According to DFT-r2SCAN, interstitially incorporated Y in amorphous Ta$_2$N (largest-void insertion with ionic relaxation, mean of the per-site values) (remark: a learned potential made the glass) has a Bader charge of Y (at rest) of 1.59 e, a Bader volume of Y (at rest) of 13.2 Å³, a magnetic moment of Y (at rest) of 0.0 μB and a distance from Y to its nearest atom (at rest) of 2.27 Å. According to transition-state theory on r2SCAN-D4//PBE0-D3(BJ), the gas-phase reaction SbH2(nPr) → SbH + C3H8 (remark: not checked against measurements; the products need a change of spin) has a log10 of the high-pressure rate constant in s⁻¹ (200 °C) of -5.5, a log10 of the high-pressure rate constant in s⁻¹ (300 °C) of -2.2 and a log10 of the high-pressure rate constant in s⁻¹ (400 °C) of 0.2. According to r2SCAN+rVV10, wurtzite AlN co-doped with Mg (25% of cation sites) and Hf (25% of cation sites) (zero external stress, single Al$_{24}$Mg$_{12}$Hf$_{12}$N$_{48}$ SQS cell, concerted ferroelectric switching via layered hexagonal geometry) (remark: not checked against measurements) has a switching barrier of 37.3 meV per formula unit, an energy of the reversed state relative to the start, with the dopants left in place of -4.8 meV per formula unit and a spontaneous polarization (half the charge switched along c) of 101.1 μC/cm². According to DFT-r2SCAN, Al at the Σ9 (114)[1$\bar{1}$0] symmetric tilt grain boundary in fcc Cu (substitutional at Cu site, 0.92 solute atoms/nm²) (remark: a lower structure may exist) has a shortest Al-Cu distance of 2.55 Å, a Bader charge of the Al solute of 1.46 e and an expansion normal to the boundary, relative to the clean one of 0.02 Å.